compound; symmetry; system; functional; surface energy [J m⁻²]
tetragonal iridium(IV) oxide(101); P42/mnm; -; r2SCAN; 2.00
orthorhombic Sr2TmNbO6(100); Imm2; -; r2SCAN; 1.10
triclinic Bi3In5S12(001); P-1; -; r2SCAN; 0.29
SrZnSb2; Pnma; (410) surface; r2SCAN; 0.40